| crystal | system | method | remark | isotropic hf interaction constant a of ⁶⁹Ga [MHz] | dipolar hyperfine coupling T(⁶⁹Ga) (A∥ = A<sub>iso</sub> + 2T) [MHz] |
|---|---|---|---|---|---|
| hexagonal GaN | iron incorporated on the gallium sublattice neighboring indium incorporated on the gallium sublattice (Fe<sub>Ga</sub>–In<sub>Ga</sub>), charge 0, spin 5/2, about Cs symmetry, nucleus: Ga with 4 N at 1.93 to 1.96 Å, 3.22 Å from the atom with the most spin, mean of 2 alike | HSE06 | the isotropic part lacks core polarization | 5.27 | 1.16 |